Calculations on Y2S2Te [P-3m1] with r2SCAN yield a C13 of 47.35 GPa, a C33 of 96.25 GPa, a C44 of 39.20 GPa, a VRH Poisson's ratio of 0.327, a polycrystalline longitudinal sound velocity of 4.656 km s⁻¹ and a transverse wave speed c_T in a polycrystalline solid of 2.360 km s⁻¹.
Calculations on In2HgPt3 [P4/mmm] ((001) biaxial strain, ε = +3%) with PET-OMAD-S (machine-learned potential) yield a strain-induced change in total energy of 2.367 meV per atom and a mean in-plane normal stress in the tension-positive convention of 0.499 GPa.
With r2SCAN, we obtain for Al2NiV2B2 [Cmmm] a lattice parameter a of 2.958 Å, a unit-cell edge length b of 16.66 Å, a cell parameter along the c axis of 3.015 Å, a mass per unit volume of 5.279 g cm⁻³, a mean nearest-neighbour (NN) spacing of 2.159 Å and a minimum first-shell coordination distance d_min of V of 2.221 Å.
Calculations on ScTiP2 [P4/mmm] with PBEsol+DMFT yield a highest long-lived on-site d-electron moment in the paramagnetic (PM) phase of 0.170 μ_B, a max. instantaneous d moment of 1.586 μ_B and a quasiparticle mass enhancement 1/Z of 1.159.
With PET-MAD-S 1.6 (machine-learned potential), we obtain for Y3GaO6 [Cmc21] (-1% biaxial strain in the (001) plane) a mean atomic volume of 13.1 Å³ per atom.
With r2SCAN, we obtain for Mg2TlCsSb2 [P-3m1] a calculated band gap E_g of 0.52 eV.
With r²SCAN-L, we obtain for InGa2Sb3N6 [Amm2] (on the lattice of InGa2Al3N6) an electronic density of states near the Fermi level (within about 0.4 eV) of 0.212 states/eV per atom.
With PBEsol, we obtain for Al4SrBaO8 [P-31m] a mean atomic volume of 13.5 Å³ per atom.
Calculations on RhV3Hf2 [R-3m] ((0001) biaxial strain, ε = +1%) with LDA yield an electronic density of states near the Fermi level (within about 0.2 eV) of 0.706 states/eV per atom.
With SevenNet-0 (machine-learned potential), we obtain for NbMn8Co3 [P3m1] a mean atomic volume of 11.3 Å³ per atom.
Calculations on LaMg2Si2 [P4/mmm] with vdW-DF2 yield a mean atomic volume of 22.9 Å³ per atom.
Calculations on stannite Cu2HgSiTe4 [I-42m] (at 1 GPa) with PBEsol (remark: doubtful: the gap is so narrow that the bands may be crossed or inverted) yield a calculated lowest direct bandgap of 0.096 eV.
Calculations on FeTiBC [P4/nmm] with PBEsol (remark: not the ground state) yield a ΔE_f of -0.45 eV atom⁻¹.
Calculations on C6H8B2O4 [P-1] ((010) biaxial strain, ε = -1.2%) with r²SCAN+D4 yield a calculated band gap E_g of 3.64 eV.
With r2SCAN, we obtain for CuZn3O4 [P-43m] (remark: doubtful: the average over energy may be far from the value at the Fermi level itself, and can even change the other way) an electronic density of states near the Fermi level (within about 0.2 eV) of 0.599 states/eV per atom.
Calculations on SiGeS4 [C2] with PBEsol+D3 (remark: doubtful: it includes the strain energy of another functional's geometry) yield a total energy with respect to the I-4-ordered phase of 3.814 meV per atom.
With PBEsol, we obtain for AlZnMg2 [Pm] a calculated band gap E_g of 0.00 eV.
Calculations on NbAg2CuS3Te [Cm] (Cm ordering, 50% unlike pairs) with GW (G₀W₀@r²SCAN) yield a calculated band gap E_g of 2.48 eV.
With PET-OMat-S (machine-learned potential), we obtain for NiCo3Nb2Si4 [P-4m2] a frequency of the lowest Γ-point optical mode (negative values denote imaginary frequencies) of 98.89 1/cm.
Calculations on Pb2SSe [R3m] with rVV10 yield a bulk modulus B_0 of 36 GPa.
With PET-OMat-S (machine-learned potential), we obtain for InAl2NP2 [P3m1] a bulk modulus B_0 of 83 GPa.
With r2SCAN, we obtain for HfAl2MnO6 [R3] (remark: not the ground state) a C44 of 90.15 GPa, a maximum local spin moment of 4.329 μ_B, a VRH Poisson's ratio of 0.280, a polycrystalline longitudinal sound velocity of 7.079 km s⁻¹, a transverse wave speed c_T in a polycrystalline solid of 3.915 km s⁻¹ and a Debye temperature from elastic wave velocities of 604.9 K.
With TPSSh, we obtain for Rb2Ag2HfSe4 [C222] a mean atomic volume of 31.0 Å³ per atom.
With PBEsol, we obtain for bcc elemental iron [Im-3m] (uniaxial strain ε = -1.6% along [111]) an orbital magnetic moment of the most magnetic element of 0.043 μ_B, a strain-induced change in total energy of 3.308 meV per atom and a uniaxial stress σ (positive in tension) of -6.129 GPa.